First-principles data

Within DFT-PBEsol, a slab model of the (001) surface of MgO (magnesium oxide) (≈8-Å-thick layer) is found to have a conduction band minimum below the vacuum level of 1.64 eV.
A two-dimensional crystal of TiPI (P3m1) (2 monolayers) was studied in DFT-HSE06 (remark: doubtful: the step to a band edge, which was taken from another method's bands, may not hold here), where its conduction band minimum below the vacuum level equals 3.56 eV.